First-principles data

Within DFT (r2SCAN), ZnLa₂Ca₂ (#63) is found to have an energy of formation of -0.07 eV/atom. Experiment gives Ga2Mg (phase not stated) a formation enthalpy of -34.2 kJ/mol (referred to solid Mg and solid Ga). Ga₂Mg (#189) was studied in OFR2 (remark: doubtful: it includes the strain energy of another functional's geometry), where its energy of formation equals 0.00 eV/atom. Within SevenNet-0 (machine-learned potential), ZrPbP₂O₈ (#164) is found to have an energy of formation of -2.45 eV/atom. Within PBEsol+D3(BJ), RbCsTeF₆ (#143) (remark: doubtful: it includes the strain energy of another functional's geometry) is found to have an energy of formation of -2.56 eV/atom. Within vdW-DF2, AgBa₄As (#10) is found to have an energy of formation of -0.51 eV/atom. MgBe2Zn2Se5 (R3m) was studied in DFT (r2SCAN), where its energy of formation equals -0.95 eV/atom. Within DFT (PBEsol), ordered Mg₀.₂₅Cd₀.₂₅Zn₀.₅O (#25) is found to have an energy of formation of -1.63 eV/atom. Cu₂TaTi (#10) was studied in AM05 (remark: doubtful: it includes the strain energy of another functional's geometry), where its energy of formation equals 0.19 eV/atom.